## La2Cu3ZnAl4 [P-4m2, no. 115], neutral vacancy on the aluminum sublattice (V_Al) (site 2 of 3), 30-atom simulation cell, with respect to the elemental phases
PBEsol results
ΔEf: 2.32 eV

## In8P7Sb [R3m, no. 160], neutral antimony-on-phosphorus antisite defect (Sb_P) (site 6 of 7), 48-atom simulation cell, with respect to the elemental phases
SevenNet-0 (machine-learned potential) results
ΔEf: 0.47 eV

## MgHfPtPd [F-43m, no. 216], neutral platinum-on-hafnium antisite defect (Pt_Hf), 32-atom simulation cell, with respect to the elemental phases
r2SCAN results
ΔEf: 1.33 eV

## Hf3GaN [Cmcm, no. 63], neutral interstitial hydrogen (H_i), 30-atom simulation cell, with respect to the elemental phases
PBEsol results
ΔEf: -0.68 eV

## MoV3Se8 [Pm], neutral B interstitial, 24-atom cell, from the pure elements
MACE-MPA-0 (machine-learned potential) results
remark: doubtful: it includes the strain energy of another functional's geometry
ΔEf: 1.27 eV

## YFe6Ga6 [Immm, no. 71], neutral yttrium-on-iron antisite defect (Y_Fe) (site 2 of 2), 26-atom simulation cell, with respect to the elemental phases
HSE06 results
remark: doubtful: it includes the strain energy of another functional's geometry
ΔEf: 3.56 eV

## K2Li2HfSe4 [C2/m, no. 12], neutral vacancy on the selenium sublattice (V_Se) (3-fold site), 27-atom simulation cell, with respect to the elemental phases
optB86b-vdW results
remark: doubtful: it includes the strain energy of another functional's geometry
ΔEf: 3.92 eV

## CsFeMo2O8 [P-3, no. 147], neutral cesium interstitial (Cs_i), 36-atom simulation cell, with respect to the elemental phases
PBEsol results
remark: not the ground state
ΔEf: -2.13 eV

## Na4AgI5 [R-3m, no. 166], neutral vacancy on the sodium sublattice (V_Na) (site 2 of 2), 30-atom simulation cell, with respect to the elemental phases
HSE06 results
remark: doubtful: it includes the strain energy of another functional's geometry
ΔEf: 3.72 eV

## RuCo2PtAl4 [R-3m, no. 166], neutral aluminum-on-platinum antisite defect (Al_Pt), 32-atom simulation cell, with respect to the elemental phases
mBEEF results
remark: doubtful: it includes the strain energy of another functional's geometry
ΔEf: 2.97 eV

## BaAuSb [P63/mmc, no. 194], neutral gold-on-antimony antisite defect (Au_Sb), 24-atom simulation cell, with respect to the elemental phases
LAK results
remark: doubtful: it includes the strain energy of another functional's geometry
ΔEf: 0.67 eV

## Sr2Pd4SnSb3 [P-4m2], neutral Pd vacancy (site 1 of 3), 30-atom cell, from the pure elements
PET-OMAD-S (machine-learned potential) results
ΔEf: 1.14 eV

## Ti2VO6 [P42/mnm], neutral Ti vacancy, 36-atom cell, from the pure elements
PBEsol results
ΔEf: 6.76 eV

## Rb2WClBr5 [I4mm, no. 107], neutral vacancy on the tungsten sublattice (V_W), 36-atom simulation cell, with respect to the elemental phases
HSE06 results
remark: doubtful: it includes the strain energy of another functional's geometry
ΔEf: 2.42 eV

## Cd5ZnS4Te2 [P3m1], neutral S vacancy (site 3 of 4), 36-atom cell, from the pure elements
PET-OMat-S (machine-learned potential) results
ΔEf: 3.02 eV

## La2PdGe2 [C2/m, no. 12], neutral interstitial hydrogen (H_i), 30-atom simulation cell, with respect to the elemental phases
HSE06 results
remark: doubtful: it includes the strain energy of another functional's geometry
ΔEf: -0.68 eV

## W3MoS3Te5 [P1, no. 1], neutral vacancy on the sulfur sublattice (V_S) (site 1 of 3), 24-atom simulation cell, with respect to the elemental phases
LDA results
remark: doubtful: it includes the strain energy of another functional's geometry
ΔEf: 3.89 eV

## Ti3VMn4 [P4/mmm], neutral V-on-Ti antisite (site 1 of 2), 32-atom cell, from the pure elements
PBEsol results
ΔEf: -0.15 eV

## InBiO4 [P2/c, no. 13], neutral indium-on-bismuth antisite defect (In_Bi), 24-atom simulation cell, with respect to the elemental phases
PBEsol results
ΔEf: 1.60 eV

## AgBrCl, neutral vacancy on the chlorine sublattice (V_Cl) in a sheet, 36-atom simulation cell, with respect to the elemental phases
HSE06 results
remark: doubtful: it includes the strain energy of another functional's geometry
ΔEf: 0.17 eV

## La3FeGa3Ge2 [P31m, no. 157], neutral lanthanum interstitial (La_i), 27-atom simulation cell, with respect to the elemental phases
HSE06 results
remark: doubtful: it includes the strain energy of another functional's geometry
ΔEf: 2.57 eV

## Cd3HgSe4 [Pmc21, no. 26], neutral mercury interstitial (Hg_i), 32-atom simulation cell, with respect to the elemental phases
HSE06 results
ΔEf: 1.63 eV

## Fe3Co8Ga5 [R-3m], neutral Fe vacancy (site 1 of 2), 48-atom cell, from the pure elements
r2SCAN+rVV10 results
remark: doubtful: it includes the strain energy of another functional's geometry
ΔEf: 3.32 eV

## NpSbSe [P4/nmm, no. 129], neutral interstitial nitrogen (N_i), 24-atom simulation cell, with respect to the elemental phases
PBEsol results
remark: doubtful
ΔEf: 0.83 eV